Simulation summary

crystal & system & theory & remark & energy of the final state relative to the initial state [eV] \\
\hline
Si dangling bond (backed by two Si and one O) near the interface of SiO2 on Si(001) (model 3) & 0.7 Å into the Si from interface 2, total charge 0, reaction: Si• + HF → Si-F + H & DFT-HSE06 & one path at one site in one model; the released atom ends up bonded, not free; not checked against measurements & -0.72 \\
Si DB with three O nearest neighbours near the interface of SiO$_2$/4H-SiC, polar faces & 4.6 Å into the amorphous SiO2 from interface 1, the Si face, (0001), of 4H-SiC against SiO2, total charge 0, reaction: Si• + HF → Si-F + H & DFT-HSE06 & one path at one site in one model; the released atom ends up bonded, not free; an end point may not be fully relaxed; the reactants have a lower arrangement; not checked against measurements & -3.12 \\
intact Si–O bond near the amorphous La$_2$O$_3$/amorphous SiO$_2$ interface & 2.7 Å into the amorphous SiO2 from interface 1, total charge 0, reaction: Si-O + a free H atom → Si• + H-O & DFT-HSE06 & one path at one site in one model; an end point may not be fully relaxed; may include a change elsewhere in the stack; the path dips below its end; not checked against measurements & -0.29 \\
Ge DB with Ge_2O backbonding near the GeO$_2$/Ge(001) interface & 0.9 Å into the Ge from interface 1, total charge 0, reaction: Ge-H + H′2 → Ge-H′ + HH′ & r2SCAN+rVV10 & one path at one site in one model; an end point may not be fully relaxed; the path dips below its end; not checked against measurements & -0.19 \\
V_O defect in the interface region of a-HfO$_2$ on a-InGaZnO$_4$ & 6.7 Å into the amorphous InGaZnO4 from interface 2, total charge 0, reaction: the O vacancy + H2 → 2 H on its cations & HISS & one path at one site in one model; may include a change elsewhere in the stack; the reactants have a lower arrangement; the products have a lower arrangement; not checked against measurements & -0.41 \\
Si dangling bond (back-bonded to two Ge and one O) near the HfO$_2$/SiO$_2$/Si$_{0.75}$Ge$_{0.25}$(001) interface with Si$_{0.75}$Ge$_{0.25}$ strained to Si & 0.4 Å into the Si0.75Ge0.25 from interface 4, the lower (001) face of Si0.75Ge0.25 against SiO2, total charge 0, reaction: among the atoms of Si-Cl + H2O, a step that breaks Si-Cl and forms Si-O, Hf-Cl and Cl-H & DFT-r2SCAN & one path at one site in one model; the reactants have a lower arrangement; not checked against measurements & -1.07 \\
regular Ga-O bond near the interface of amorphous Al2O3 on β-Ga2O3(-201) & 1.8 Å into the β-Ga2O3 from interface 1, total charge 0, reaction: Ga-O + H2 → Ga-H + H-O & DFT-r2SCAN & one path at one site in one model; an end point may not be fully relaxed; the reactants have a lower arrangement; the products have a lower arrangement; not checked against measurements & 0.94 \\
a regular As-As bond near the interface of Al2O3 on As-terminated In0.5Ga0.5As(001) & 1.2 Å into the In0.5Ga0.5As from interface 1, the upper As-terminated (001) face of In0.5Ga0.5As against Al2O3, total charge +1, reaction: among the atoms of As-H-As, a step that breaks As-As and As-H and forms As-As, O-H and Al-O & DFT-r2SCAN & one path at one site in one model; the products have a lower arrangement; not checked against measurements & 2.08 \\
an As dangling bond (backed by two Ga and one Al) near the interface of Al2O3 on As-terminated GaAs(001) & 1.0 Å into the GaAs from interface 2, the lower As-terminated (001) face of GaAs against Al2O3, total charge 0, reaction: As• + H2O → As-OH + H & r2SCAN+rVV10 & one path at one site in one model; the released atom ends up bonded, not free; an end point may not be fully relaxed; the path dips below its start; the reactants have a lower arrangement; the products have a lower arrangement; not checked against measurements & 1.05 \\
a Si dangling bond (backed by three Si) near the interface of HfO2 on Si(001) & 0.7 Å into the Si from interface 2, the lower (001) face of Si against HfO2, total charge 0, reaction: Si• + H2O → Si-OH + H & HISS & one path at one site in one model; the molecule starts bonded to another atom; the released atom ends up bonded, not free; an end point may not be fully relaxed; the path dips below its end; not checked against measurements & -0.34 \\
O-vacancy defect near the Hf$_{0.5}$Zr$_{0.5}$O$_2$(100) (orthorhombic)/SiO$_2$ (amorphous) interface & 5.0 Å into the amorphous SiO2 from interface 1, total charge 0, reaction: Si-Si + H2O → Si-OH + H-Si & HISS & one path at one site in one model; may include a change elsewhere in the stack; the products have a lower arrangement; the start differs between HSE06 and r2SCAN; not checked against measurements & -1.10 \\
V_O defect in the interface region of a-Al$_2$O$_3$ on a-InGaZnO$_4$ & 0.2 Å into the amorphous InGaZnO4 from interface 1, total charge 0, reaction: the O vacancy + H2 → 2 H on its cations & r2SCAN+rVV10 & one path at one site in one model; not checked against measurements & 0.48 \\